DFT results

Compound & Space group & Functional & Remark & Result \\
\hline
Ba4 Ir2 O10 Ti1 & Cmc2_1, No. 36 & r²SCAN & - & m_e* (DOS) 6.7 m₀; effective density of states in the conduction band at 300 K 4.4e+20 cm⁻³; energy distance from the lowest conduction band to the next 0.00 eV; m_h* 4.2 m₀; m_h* (DOS) 8.2 m₀; effective density of states for holes at T = 300 K 5.9e+20 cm⁻³ \\
Br1 Ga1 Hg1 & P3m1, No. 156 & r²SCAN+rVV10 & - & R(450 nm) 43 %; R(550 nm) 41 %; R(633 nm) 37 %; R(650 nm) 37 % \\
Ca8 Ga2 In1 & C2/m, No. 12 & r²SCAN & - & avg. Bader vol. (Ca) 19.1 Å³; avg. Bader vol. (In) 73.0 Å³; avg. Bader vol. (Ga) 61.5 Å³ \\
Ce1 Mn2 O6 Sn1 & R3, No. 146 & r²SCAN+U & - & hole effective mass m_h* in the (001) plane 7.3 m₀; hole eff. mass (c direction) 8.2 m₀ \\
Hf2 Sb1 Zr1 & Cmcm, No. 63 & r²SCAN & - & Hf 5d orbital occupancy per atom 3.1; centre of gravity of the occupied Hf 5d states with respect to the Fermi energy -1.83 eV; Zr 4d orbital occupancy per atom 3.2; centre of gravity of the occupied Zr 4d states with respect to the Fermi energy -2.05 eV; Sb 5s orbital occupancy per atom 1.5; centre of gravity of the occupied Sb 5s states with respect to the Fermi energy -10.53 eV \\
Co1 Cu1 Ti4 & P4/mmm, No. 123 & r²SCAN & - & Ti 3d orbital occupancy per atom 3.0; centre of gravity of the occupied Ti 3d states with respect to the Fermi energy -1.42 eV; Co 3d orbital occupancy per atom 7.8; centre of gravity of the occupied Co 3d states with respect to the Fermi energy -2.39 eV; Cu 3d orbital occupancy per atom 9.7; centre of gravity of the occupied Cu 3d states with respect to the Fermi energy -3.46 eV \\
NaMg2AlTe4 & Pmn21 & r²SCAN+rVV10 & - & average partial charge on sodium by Bader partitioning 0.83 e; average partial charge on magnesium by Bader partitioning 1.61 e; average partial charge on aluminum by Bader partitioning 2.04 e; average partial charge on tellurium by Bader partitioning -1.52 e \\
Bi2 La1 Sb2 & Cmcm, No. 63 & r²SCAN+rVV10 & - & ΔH_f -0.53 eV per atom \\
O2 Te1 & C2, No. 5 & r²SCAN with spin–orbit coupling & - & hole-band spin splitting 0.00 meV; linear-in-k valence-band spin-splitting parameter 0.11 eV Å; SOC-induced conduction-band spin splitting 140 meV \\
Bi1 Mg1 Pt6 & P4/mmm, No. 123 & r²SCAN & - & unscreened plasma frequency 3.24 eV; Fermi velocity v_F (rms) 3.63 ×10⁵ m/s; ρ·λ 19.2 ×10⁻¹⁶ Ω m²; lowest Drude plasma frequency 3.13 eV; ω_p,max 3.29 eV; resistivity × MFP along the best axis 18.5 ×10⁻¹⁶ Ω m² \\
Hg1 S1 Sn1 & P3m1, No. 156 & HSE & - & calculated band-gap energy 0.68 eV \\
La2 Mg3 Sr1 & P4/mmm, No. 123 & r²SCAN & - & interband ε_2 at 0.5 eV 76; interband ε_2 at 0.75 eV 46; interband ε_2 at 1 eV 31; interband ε_2 at 1.25 eV 26; interband ε_2 at 1.5 eV 22; interband ε_2 at 2 eV 15 \\
C14H10N4O4 & P-1 & r²SCAN+rVV10 & - & E_hull 279 meV/atom; cohesive energy per atom 5.25 eV per atom; calculated density 1.55 g cm⁻³ \\
Ga1 Ti1 V4 & Cmmm, No. 65 & r²SCAN & - & wavelength of the reflectance dip 570 nm; dip reflectance 49 % \\
Cr1 Pt9 Sb2 & P4/mmm, No. 123 & r²SCAN & metallic, and in good metals electrons carry most of the heat & K/μ 3.94; longitudinal wave speed c_L 3.99 km/s; transverse elastic wave velocity v_t 1.74 km/s; Debye-averaged speed of sound 1.96 km/s; Debye temperature (Θ_D) 232 K; minimum lattice thermal conductivity κ_min 0.65 W/mK \\
Ba2 In1 Zn7 & P-4m2, No. 115 & r²SCAN & - & real part of the dielectric constant at a wavelength of 633 nm -11; imaginary relative permittivity (2nk) at 633 nm 20 \\